DFT-PBE run on Li2SrNb2O7 (space group I4/mmm) finished: formation energy = -2.72 eV atom⁻¹
DFT-PBEsol run on vacancy-ordered double perovskite Cs2TeCl6 (space group Fm-3m), +2% biaxial strain in the (001) plane, other dimensions held finished: total energy per atom referenced to zero strain = 1.296 meV atom⁻¹, mean biaxial stress (tension positive) = 0.431 GPa